Within rev-vdW-DF2, CH3C(CH)CHC(CH2)CH3 on Ru(0001) is found to have a nearest surface Ru distance from adsorbate C of 2.05 angstrom, a nearest surface Ru distance from adsorbate H of 1.93 angstrom, a longest C-H bond length in the adsorbate of 1.17 angstrom and a longest carbon-carbon bond length in the adsorbate of 1.51 angstrom.